Relaxed structures from a DFT study of interstitial O near the interface of monoclinic HfO2(001) on amorphous SiO2

They can include metastable forms and reference structures, such as a clean host or a free molecule. Learned potentials proposed many of the starting structures, and made any amorphous part.

A periodic cell (Hf50O179Si39, charge +2), relaxed in r2SCAN:
268
Lattice="11.4649 0 0 0.1224 11.5557 0 0 0 26.6217" pbc="T T T"
O 0.522 4.086 0.037
O 10.482 1.841 0.078
O 2.862 8.648 0.078
O 7.926 8.857 0.117
O 3.445 11.32 0.082
O 1.181 6.723 0.221
O 6.098 4.153 0.264
O 2.757 2.286 0.505
O 0.563 9.303 0.479
O 7.428 0.282 0.613
O 9.634 5.278 0.553
Hf 5.638 11.412 0.695
O 5.436 6.977 0.766
Hf 3.511 6.783 0.967
Hf 9.975 9.011 0.971
Hf 0.76 2.237 1.204
Hf 7.719 4.504 1.207
Hf 9.127 0.794 1.385
Hf 4.676 3.191 1.39
Hf 2.383 10.101 1.537
Hf 0.111 5.573 1.585
O 3.571 4.896 1.74
Hf 6.807 7.986 1.667
O 1.165 0.312 1.758
O 8.268 2.693 1.762
O 5.828 9.722 1.866
O 10.62 7.357 1.996
O 5.45 1.443 2.355
O 7.731 6.162 2.447
O 10.11 10.69 2.389
O 0.892 3.769 2.537
O 3.271 8.354 2.555
O 10.782 1.751 2.717
O 8.591 8.67 2.711
O 6.267 4.029 2.793
O 1.662 6.277 2.821
O 3.842 10.971 2.757
O 3.528 2.858 3.23
O 10.322 5.128 3.241
O 8.129 0.573 3.268
O 1.23 9.74 3.263
O 5.877 7.59 3.488
Hf 0.193 0.007 3.641
Hf 7.119 2.301 3.668
Hf 2.596 4.625 3.699
Hf 9.479 6.977 3.702
Hf 4.818 9.355 3.736
Hf 3.951 1.053 4.024
Hf 10.838 3.356 4.145
Hf 1.752 7.937 4.126
Hf 8.647 10.311 4.082
Hf 6.3 5.69 4.158
O 1.916 0.797 4.394
O 6.632 10.051 4.435
O 8.829 3.057 4.476
O 4.301 5.406 4.46
O 11.209 7.574 4.556
O 5.848 1.325 5.024
O 10.53 10.558 5.038
O 1.29 3.644 5.096
O 8.202 5.939 5.104
O 3.631 8.259 5.151
O 11.128 1.478 5.319
O 4.349 10.735 5.335
O 6.576 3.793 5.365
O 2.044 6.086 5.412
O 8.925 8.399 5.356
O 3.576 2.049 5.902
O 1.348 8.976 5.93
O 8.261 11.304 5.919
O 10.478 4.382 5.958
O 5.939 6.595 6.045
Hf 1.57 1.752 6.272
Hf 8.457 4.074 6.329
Hf 10.826 8.639 6.327
Hf 6.26 10.977 6.281
Hf 3.912 6.371 6.364
Hf 9.883 0.435 6.694
Hf 5.3 2.762 6.7
Hf 3.093 9.67 6.734
Hf 0.751 5.074 6.774
Hf 7.682 7.361 6.769
O 2.111 11.454 7.026
O 8.94 2.25 7.107
O 4.342 4.544 7.127
O 6.68 9.13 7.077
O 11.291 6.867 7.215
O 6.193 1.063 7.648
O 10.865 10.295 7.643
O 1.635 3.368 7.707
O 8.555 5.669 7.758
O 3.985 7.968 7.763
O 0.078 1.315 7.931
O 4.76 10.539 7.92
O 6.992 3.647 7.98
O 2.426 5.935 8.039
O 9.331 8.218 8.007
O 8.819 0.114 8.514
O 4.266 2.449 8.536
O 2.005 9.324 8.532
O 11.14 4.732 8.624
O 6.651 7.058 8.684
Hf 7.89 1.896 8.885
Hf 5.647 8.824 8.926
Hf 1.068 11.142 8.86
Hf 3.305 4.219 8.959
Hf 10.214 6.538 9.04
Hf 4.686 0.615 9.27
Hf 9.374 9.855 9.332
Hf 0.139 2.911 9.358
Hf 7.073 5.223 9.419
Hf 2.48 7.556 9.432
O 2.687 0.285 9.647
O 7.375 9.597 9.674
O 9.613 2.479 9.851
O 5.066 4.905 9.863
O 0.503 7.15 9.902
O 6.572 0.864 10.247
O 11.261 10.135 10.208
O 2.01 3.181 10.301
O 8.938 5.431 10.397
O 4.403 7.753 10.401
O 0.438 1.012 10.521
O 7.313 3.319 10.527
O 5.121 10.252 10.495
O 2.8 5.614 10.638
O 9.644 7.979 10.688
O 4.304 1.631 11.075
O 2.104 8.848 11.137
O 8.96 10.979 11.119
O 11.239 3.875 11.267
Hf 2.299 1.226 11.508
O 6.685 6.112 11.512
Hf 9.194 3.655 11.577
Hf 4.688 5.92 11.643
Hf 7.035 10.536 11.553
Hf 11.546 8.332 11.671
Hf 10.608 0.03 11.826
Hf 6.114 2.235 11.797
Hf 3.896 9.451 11.907
Hf 1.564 4.58 12.003
O 7.412 8.759 12.233
Hf 8.397 7.061 12.27
O 3.041 11.133 12.313
O 4.975 3.862 12.529
O 1.458 6.982 12.556
O 10.967 9.89 12.715
O 9.636 1.691 12.787
O 2.519 2.894 12.847
O 7.2 0.708 12.86
O 7.61 3.109 13.04
O 9.311 5.026 13.046
O 4.015 7.71 13.03
O 0.739 0.696 13.092
O 10.472 7.149 13.082
O 5.455 10.52 13.075
O 3.229 5.413 13.277
O 4.75 1.579 13.623
Si 8.244 1.737 13.643
Si 3.968 3.079 13.579
O 0.473 4.909 13.614
Si 2.698 6.915 13.612
Si 10.56 5.684 13.856
O 1.593 9.877 14.247
Si 5.036 0.038 14.263
O 8.103 7.158 14.268
Si 0.884 11.372 14.445
O 10.839 11.166 15.033
O 3.827 3.483 15.093
O 2.239 7.445 15.072
O 3.965 10.975 15.122
O 8.209 1.698 15.261
O 6.173 0.232 15.374
O 10.342 5.528 15.447
Si 1.547 8.851 15.519
O 8.885 9.421 15.472
O 1.607 0.498 15.664
Si 8.211 7.938 15.665
O 11.441 8.711 15.888
Si 10.336 9.933 15.972
Si 6.906 1.381 16.232
O 6.758 7.934 16.347
Si 2.911 11.142 16.326
O 5.987 2.719 16.407
Si 4.595 3.561 16.508
O 2.356 9.644 16.691
O 4.777 5.144 16.762
O 9.153 7.29 16.846
Si 10.21 6.099 16.93
O 10.309 10.462 17.481
O 3.409 0.319 17.607
O 3.571 2.959 17.593
O 0.181 6.427 17.561
O 7.238 0.776 17.689
O 4.601 7.685 17.668
Si 6.109 8.313 17.774
Si 4.239 6.119 17.945
O 6.356 9.896 17.894
O 9.442 5.125 18.081
O 2.658 5.936 18.166
Si 3.115 1.68 18.454
O 10.19 3.988 18.512
Si 7.096 11.079 18.716
O 1.547 1.733 18.83
Si 1.226 6.295 18.791
O 6.727 7.645 19.134
Si 10.141 10.645 19.07
O 5.059 5.618 19.247
O 8.542 10.701 19.356
O 10.8 0.425 19.539
O 1.321 7.665 19.604
O 4.022 1.668 19.771
O 0.689 5.149 19.801
O 10.841 9.415 19.86
O 6.047 11.378 19.896
Si 0.518 1.397 20.042
Si 10.862 4.225 20.056
Si 6.214 6.411 20.05
O 7.471 5.468 20.388
O 11.275 2.763 20.518
Si 0.775 8.884 20.484
O 1.955 10.006 20.489
Si 4.909 0.735 20.739
O 9.871 4.87 21.134
O 1.346 0.839 21.321
O 5.502 6.812 21.468
O 5.902 1.689 21.571
O 3.955 11.418 21.616
Si 8.357 5.026 21.662
Si 2.362 11.077 21.652
O 5.239 4.184 21.974
O 0.521 8.445 22.03
O 7.772 3.601 22.22
Si 6.268 3.003 22.404
Si 5.035 5.693 22.543
O 8.296 6.197 22.8
O 3.535 5.831 23.073
O 1.861 10.441 23.077
Si 0.778 9.251 23.408
O 6.055 2.52 23.944
O 5.96 5.808 23.873
O 10.844 9.815 23.978
Si 7.34 6.588 24.063
O 10.116 0.693 24.311
O 1.653 4.768 24.339
O 7.049 8.15 24.306
O 11.261 2.974 24.389
Si 3.183 5.2 24.53
O 8.305 10.361 24.467
O 3.531 1.425 24.587
O 1.306 8.271 24.581
O 10.626 5.462 24.757
Si 9.824 10.75 24.782
Si 4.783 2.455 24.905
O 4.064 3.893 24.93
Si 0.3 4.363 25.049
Si 11.087 1.604 25.178
Si 7.27 9.42 25.294
O 8.066 6.011 25.412
O 1.113 1.043 25.651
O 3.428 6.238 25.701
O 5.958 10.246 25.712
Si 9.64 6.19 25.8
Si 2.74 1.083 25.963
O 10.105 7.7 26.008
Si 1.369 8.197 26.181
O 5.193 1.851 26.381
O 9.944 10.771 26.415

A periodic cell (Hf50O179Si39, charge +2), relaxed in r2SCAN:
268
Lattice="11.4649 0 0 0.1224 11.5557 0 0 0 26.6217" pbc="T T T"
O 0.52 4.071 0.025
O 10.453 1.849 0.069
O 2.873 8.624 0.089
O 7.924 8.879 0.129
O 3.408 11.289 0.086
O 1.173 6.711 0.208
O 6.059 4.135 0.258
O 2.737 2.263 0.501
O 0.576 9.292 0.496
O 7.421 0.261 0.614
O 9.656 5.262 0.588
Hf 5.647 11.407 0.658
O 5.468 6.972 0.76
Hf 3.55 6.762 0.91
Hf 9.98 9.017 0.955
Hf 0.743 2.229 1.183
Hf 7.685 4.511 1.165
Hf 9.099 0.798 1.365
Hf 4.666 3.176 1.351
Hf 2.384 10.084 1.537
Hf 0.125 5.573 1.567
O 3.553 4.886 1.731
Hf 6.814 7.997 1.661
O 1.156 0.299 1.762
O 8.26 2.709 1.762
O 5.812 9.717 1.866
O 10.628 7.359 1.994
O 5.449 1.453 2.353
O 7.739 6.162 2.44
O 10.111 10.698 2.391
O 0.899 3.764 2.523
O 3.274 8.348 2.568
O 10.784 1.755 2.713
O 8.602 8.675 2.707
O 6.263 4.044 2.778
O 1.649 6.279 2.836
O 3.833 10.968 2.772
O 3.527 2.853 3.237
O 8.132 0.576 3.268
O 10.348 5.134 3.26
O 1.238 9.735 3.292
O 5.895 7.593 3.498
Hf 0.193 0.001 3.619
Hf 7.122 2.308 3.624
Hf 2.602 4.62 3.669
Hf 9.489 6.973 3.676
Hf 4.817 9.347 3.72
Hf 3.961 1.05 4.002
Hf 10.846 3.351 4.116
Hf 6.313 5.69 4.124
Hf 1.762 7.926 4.12
Hf 8.657 10.311 4.059
O 1.922 0.794 4.392
O 4.308 5.417 4.438
O 6.638 10.059 4.423
O 8.836 3.057 4.469
O 11.216 7.582 4.558
O 5.856 1.314 5.016
O 10.541 10.539 5.041
O 1.295 3.623 5.088
O 8.21 5.929 5.095
O 3.642 8.242 5.161
O 11.131 1.466 5.308
O 6.577 3.782 5.343
O 8.923 8.39 5.344
O 4.349 10.709 5.348
O 2.049 6.064 5.407
O 3.589 2.013 5.92
O 8.275 11.292 5.916
O 10.487 4.368 5.96
O 5.954 6.572 6.047
O 1.373 8.923 5.997
Hf 1.582 1.73 6.24
Hf 8.466 4.069 6.288
Hf 3.932 6.361 6.321
Hf 10.832 8.632 6.308
Hf 6.274 10.971 6.252
Hf 9.897 0.429 6.664
Hf 5.326 2.741 6.663
Hf 0.757 5.054 6.739
Hf 7.693 7.356 6.736
Hf 3.12 9.651 6.739
O 2.095 11.408 7.017
O 8.961 2.252 7.096
O 4.334 4.516 7.089
O 6.675 9.115 7.062
O 11.296 6.845 7.209
O 6.219 1.053 7.638
O 10.889 10.293 7.644
O 1.656 3.36 7.691
O 8.569 5.671 7.745
O 3.998 7.94 7.769
O 0.094 1.31 7.92
O 4.776 10.532 7.923
O 7.007 3.65 7.954
O 2.437 5.926 8.014
O 9.347 8.221 7.98
O 8.841 0.126 8.491
O 4.334 2.453 8.55
O 11.18 4.724 8.648
O 6.671 7.061 8.695
O 2.098 9.328 8.7
Hf 1.088 11.131 8.843
Hf 7.911 1.902 8.855
Hf 3.325 4.176 8.893
Hf 5.674 8.823 8.902
Hf 10.227 6.53 9.009
Hf 4.718 0.605 9.25
Hf 0.157 2.879 9.328
Hf 9.38 9.87 9.276
Hf 7.113 5.214 9.374
Hf 2.486 7.464 9.377
O 2.71 0.341 9.584
O 7.395 9.633 9.638
O 5.069 4.932 9.822
O 9.634 2.457 9.86
O 0.495 7.199 9.91
O 6.602 0.878 10.236
O 11.274 10.115 10.207
O 2.067 3.095 10.254
O 8.969 5.398 10.357
O 4.374 7.768 10.433
O 0.47 0.983 10.509
O 7.324 3.33 10.503
O 5.175 10.252 10.489
O 2.762 5.582 10.595
O 9.568 7.999 10.649
O 4.337 1.545 11.115
O 8.991 11.009 11.08
O 11.298 3.75 11.294
Hf 2.334 1.143 11.49
O 6.696 6.101 11.515
O 2.104 8.534 11.473
Hf 7.1 10.564 11.517
Hf 9.225 3.677 11.558
Hf 4.717 5.913 11.581
Hf 11.338 8.45 11.61
Hf 10.607 0.12 11.829
Hf 6.143 2.245 11.769
Hf 1.653 4.426 11.9
Hf 4.097 9.461 11.983
O 2.905 10.929 12.116
Hf 8.307 7.106 12.347
O 7.362 8.795 12.271
O 1.649 7.511 12.439
O 4.951 3.856 12.481
O 10.907 9.979 12.721
O 9.649 1.718 12.824
O 7.222 0.74 12.853
O 2.545 2.824 12.872
O 7.633 3.151 13.018
O 9.467 5.041 13.002
O 0.74 0.671 13.134
O 3.197 5.492 13.139
O 10.397 7.316 13.072
O 4.161 7.73 13.117
O 5.465 10.573 13.08
O 0.664 5.412 13.256
Si 4.005 3.059 13.576
Si 2.813 6.979 13.619
O 4.798 1.595 13.656
Si 8.244 1.78 13.657
Si 10.666 5.835 13.742
Si 5.065 0.063 14.3
O 8.05 6.994 14.309
O 1.559 9.84 14.266
Si 0.821 11.315 14.475
O 3.881 3.602 15.042
O 2.232 7.405 15.048
O 3.925 11.038 15.071
O 10.784 11.067 15.076
O 8.183 1.735 15.269
O 10.725 5.591 15.311
O 6.197 0.207 15.407
Si 1.563 8.82 15.541
O 8.937 9.153 15.554
O 1.537 0.434 15.708
Si 8.244 7.678 15.755
O 11.486 8.654 15.965
Si 10.326 9.818 16.028
Si 6.903 1.386 16.264
Si 2.899 11.128 16.321
O 5.949 2.699 16.412
Si 4.579 3.582 16.507
O 6.813 7.784 16.468
O 2.438 9.595 16.67
O 4.781 5.142 16.831
O 9.148 6.861 16.845
Si 10.407 5.862 16.865
O 3.494 2.938 17.499
O 10.139 4.346 17.499
O 10.234 10.375 17.517
O 3.412 0.308 17.589
O 0.214 6.482 17.628
O 7.238 0.774 17.711
O 4.636 7.674 17.758
Si 6.155 8.275 17.853
O 6.404 9.865 17.88
Si 4.278 6.107 18.044
O 2.7 5.925 18.274
Si 3.084 1.679 18.416
Si 7.08 11.067 18.734
O 1.521 1.706 18.786
O 9.683 4.657 18.868
Si 1.244 6.292 18.858
Si 10.104 10.602 19.105
O 6.767 7.67 19.24
O 5.155 5.602 19.304
O 8.509 10.702 19.412
O 10.784 0.382 19.508
O 4.023 1.717 19.711
O 1.35 7.668 19.669
O 0.697 5.117 19.824
O 10.804 9.376 19.897
O 5.974 11.361 19.863
Si 0.451 1.426 19.98
Si 10.782 4.323 20.083
Si 6.28 6.413 20.14
O 11.13 2.783 20.311
O 7.55 5.503 20.508
Si 0.761 8.891 20.512
O 1.889 10.068 20.488
Si 4.872 0.767 20.703
O 1.269 0.919 21.293
O 9.944 4.844 21.361
O 5.902 1.698 21.516
O 5.529 6.811 21.536
Si 2.288 11.157 21.638
O 3.883 11.501 21.583
Si 8.401 5.006 21.791
O 5.255 4.178 21.981
O 0.534 8.459 22.06
O 7.774 3.573 22.284
Si 6.263 2.981 22.405
Si 5.039 5.673 22.579
O 8.303 6.154 22.947
O 3.525 5.801 23.063
O 1.805 10.518 23.07
Si 0.769 9.288 23.423
O 6.004 2.452 23.922
O 5.934 5.762 23.934
O 10.819 9.811 23.984
Si 7.303 6.546 24.165
O 10.083 0.691 24.306
O 1.617 4.798 24.328
O 11.261 2.959 24.376
O 7.026 8.113 24.364
Si 3.162 5.176 24.52
O 8.282 10.349 24.471
O 3.476 1.374 24.569
O 1.324 8.321 24.593
O 10.574 5.429 24.771
Si 9.799 10.747 24.787
Si 4.73 2.402 24.882
O 4.011 3.84 24.904
Si 0.279 4.355 25.039
Si 11.061 1.596 25.171
Si 7.25 9.415 25.305
O 8.02 5.98 25.537
O 1.078 1.028 25.67
O 3.457 6.207 25.68
O 5.923 10.221 25.7
Si 9.625 6.171 25.836
Si 2.712 1.05 25.962
O 10.083 7.685 26.015
Si 1.375 8.189 26.189
O 5.146 1.802 26.358
O 9.952 10.77 26.413

A periodic cell (Hf50O179Si39, charge +2, net moment 2 μB), relaxed in r2SCAN:
268
Lattice="11.4649 0 0 0.1224 11.5557 0 0 0 26.6217" pbc="T T T"
O 0.523 4.082 0.021
O 10.472 1.846 0.069
O 2.877 8.642 0.066
O 7.929 8.858 0.093
O 3.428 11.316 0.064
O 1.173 6.731 0.186
O 6.107 4.157 0.265
O 2.763 2.291 0.482
O 9.65 5.291 0.537
O 0.582 9.31 0.481
O 7.439 0.262 0.595
Hf 5.666 11.407 0.632
O 5.465 7.002 0.73
Hf 3.551 6.782 0.902
Hf 9.986 9.027 0.938
Hf 0.763 2.241 1.18
Hf 7.723 4.511 1.186
Hf 4.691 3.191 1.341
Hf 9.109 0.803 1.361
Hf 2.391 10.101 1.515
Hf 0.125 5.588 1.551
Hf 6.814 8.006 1.644
O 1.168 0.316 1.747
O 3.582 4.906 1.726
O 8.281 2.708 1.774
O 5.827 9.735 1.859
O 10.624 7.366 1.979
O 5.457 1.462 2.341
O 7.739 6.176 2.433
O 10.114 10.707 2.374
O 0.899 3.779 2.515
O 3.274 8.36 2.546
O 10.797 1.762 2.711
O 8.602 8.687 2.693
O 6.277 4.045 2.788
O 1.651 6.283 2.817
O 3.833 10.975 2.759
O 3.524 2.861 3.206
O 10.324 5.131 3.225
O 8.127 0.576 3.259
O 1.232 9.744 3.255
O 5.882 7.596 3.476
Hf 0.195 0.009 3.61
Hf 7.122 2.309 3.634
Hf 2.609 4.629 3.656
Hf 9.481 6.981 3.665
Hf 4.818 9.358 3.71
Hf 3.959 1.062 3.986
Hf 10.844 3.364 4.111
Hf 6.305 5.701 4.128
Hf 1.757 7.942 4.095
Hf 8.651 10.317 4.053
O 1.918 0.805 4.379
O 4.305 5.412 4.449
O 6.637 10.054 4.43
O 8.838 3.049 4.482
O 11.209 7.581 4.54
O 5.85 1.323 5.014
O 10.529 10.555 5.022
O 1.292 3.644 5.078
O 8.204 5.938 5.093
O 3.632 8.254 5.141
O 11.129 1.478 5.315
O 8.92 8.399 5.336
O 4.349 10.73 5.33
O 6.578 3.79 5.358
O 2.045 6.083 5.404
O 3.579 2.052 5.882
O 10.485 4.388 5.947
O 1.351 8.973 5.922
O 8.266 11.312 5.915
O 5.942 6.597 6.037
Hf 1.58 1.748 6.235
Hf 8.465 4.072 6.295
Hf 3.917 6.374 6.334
Hf 10.826 8.65 6.285
Hf 6.263 10.977 6.256
Hf 9.882 0.446 6.664
Hf 5.306 2.749 6.667
Hf 0.767 5.061 6.735
Hf 7.684 7.364 6.738
Hf 3.094 9.666 6.709
O 2.097 11.45 7.011
O 8.957 2.267 7.13
O 4.341 4.536 7.107
O 6.688 9.132 7.075
O 11.299 6.858 7.192
O 6.207 1.066 7.647
O 10.861 10.312 7.616
O 1.636 3.364 7.694
O 8.558 5.664 7.75
O 3.985 7.968 7.751
O 0.073 1.332 7.938
O 4.764 10.539 7.913
O 6.985 3.641 7.973
O 2.426 5.93 8.035
O 9.341 8.225 7.975
O 8.829 0.135 8.521
O 4.257 2.433 8.514
O 2.015 9.327 8.538
O 11.136 4.71 8.63
O 6.654 7.047 8.675
Hf 1.065 11.135 8.834
Hf 7.891 1.904 8.881
Hf 3.304 4.202 8.902
Hf 5.644 8.818 8.903
Hf 10.23 6.524 8.959
Hf 4.693 0.604 9.251
Hf 0.123 2.887 9.339
Hf 9.375 9.874 9.289
Hf 7.053 5.204 9.374
Hf 2.468 7.563 9.41
O 2.684 0.286 9.624
O 7.385 9.548 9.693
O 5.048 4.903 9.832
O 9.615 2.526 9.903
O 0.493 7.122 9.891
O 6.58 0.843 10.243
O 11.253 10.131 10.172
O 1.969 3.212 10.294
O 8.914 5.466 10.416
O 4.397 7.726 10.387
O 0.434 1.016 10.526
O 7.308 3.325 10.538
O 5.115 10.211 10.498
O 2.788 5.584 10.642
O 9.656 7.967 10.615
O 4.301 1.617 11.054
O 8.958 10.935 11.127
O 2.08 8.696 11.196
O 11.222 3.948 11.42
Hf 2.309 1.154 11.501
O 6.649 6.125 11.469
Hf 9.172 3.666 11.629
Hf 4.673 5.891 11.617
Hf 7.042 10.456 11.561
Hf 0.104 8.247 11.684
Hf 6.112 2.19 11.778
Hf 10.74 11.543 11.804
Hf 1.595 4.538 11.92
Hf 3.867 9.389 11.905
Hf 8.423 7.071 11.971
O 7.467 8.702 12.332
O 2.989 11.055 12.27
O 4.979 3.855 12.502
O 1.223 6.625 12.674
O 11.03 9.843 12.663
O 9.632 1.673 12.782
O 2.526 2.841 12.801
O 7.196 0.662 12.852
O 7.609 3.072 13.046
O 3.874 7.572 12.977
O 0.713 0.641 13.115
O 9.215 5.092 13.108
O 10.263 7.267 13.133
O 5.448 10.462 13.064
O 3.122 5.267 13.315
Si 3.97 3.059 13.539
O 4.765 1.558 13.577
Si 8.238 1.687 13.635
Si 2.577 6.774 13.604
Si 5.029 0.008 14.226
O 0.402 3.689 14.192
Si 9.763 6.127 14.22
O 1.571 9.767 14.245
Si 0.835 11.254 14.424
O 8.381 6.859 14.717
O 3.91 10.982 15.035
O 10.77 11.044 14.986
O 3.821 3.429 15.059
O 2.192 7.345 15.066
O 0.819 3.274 15.242
O 8.192 1.652 15.254
O 6.137 0.207 15.367
O 10.529 5.565 15.532
Si 1.561 8.768 15.542
O 1.521 0.364 15.683
O 8.92 9.242 15.78
O 11.466 8.677 15.964
Si 8.344 7.756 16.083
Si 10.374 9.895 16.067
Si 6.878 1.354 16.222
Si 2.906 11.08 16.288
O 5.976 2.704 16.385
Si 4.577 3.536 16.48
O 6.836 7.759 16.562
O 4.757 5.122 16.716
O 2.436 9.555 16.664
Si 10.447 5.93 17.165
O 9.25 7.02 17.214
O 3.45 0.285 17.527
O 3.523 2.932 17.53
O 10.418 10.557 17.515
O 0.402 6.565 17.559
O 7.21 0.772 17.687
O 4.594 7.679 17.677
O 6.322 9.914 17.83
Si 4.308 6.092 17.941
Si 6.074 8.331 17.868
O 10.184 4.735 18.253
O 2.763 5.893 18.282
Si 3.108 1.629 18.384
O 1.536 1.604 18.723
Si 7.066 11.066 18.706
Si 1.361 6.401 18.858
Si 10.139 10.646 19.101
O 5.216 5.597 19.174
O 6.657 7.79 19.283
O 8.522 10.651 19.304
O 10.738 0.424 19.638
O 1.501 7.804 19.614
O 4.04 1.666 19.68
Si 10.821 4.435 19.768
O 0.719 5.302 19.844
O 10.843 9.386 19.84
Si 0.455 1.483 19.935
O 6.009 11.333 19.89
O 11.167 2.895 20.02
Si 6.232 6.45 20.087
O 7.516 5.544 20.374
Si 0.82 8.975 20.475
O 1.873 10.216 20.465
Si 4.894 0.758 20.703
O 9.872 4.865 21.001
O 1.283 1.068 21.284
O 5.932 1.707 21.481
O 5.455 6.797 21.469
O 3.761 -0.001 21.612
Si 8.402 5.03 21.622
Si 2.272 11.279 21.642
O 5.249 4.172 21.939
O 0.6 8.517 22.015
O 7.787 3.609 22.167
Si 6.288 2.998 22.359
Si 5.036 5.663 22.544
O 8.348 6.176 22.788
O 3.539 5.793 23.066
O 1.765 10.616 23.054
Si 0.775 9.341 23.396
O 5.998 5.781 23.842
O 6.052 2.475 23.884
O 10.799 9.814 23.933
Si 7.372 6.571 24.038
O 10.105 0.698 24.294
O 1.672 4.714 24.329
O 7.079 8.134 24.271
O 11.229 2.98 24.377
Si 3.195 5.166 24.526
O 8.281 10.379 24.457
O 3.515 1.411 24.553
O 1.338 8.38 24.568
O 10.656 5.481 24.741
Si 9.804 10.757 24.766
Si 4.788 2.419 24.866
O 4.098 3.869 24.912
Si 0.305 4.358 25.032
Si 11.071 1.609 25.167
Si 7.263 9.407 25.268
O 8.089 6.003 25.394
O 1.104 1.065 25.646
O 3.452 6.219 25.67
O 5.933 10.204 25.681
Si 9.661 6.201 25.783
Si 2.739 1.083 25.941
O 10.116 7.714 25.987
Si 1.378 8.211 26.165
O 5.194 1.818 26.341
O 9.963 10.77 26.391
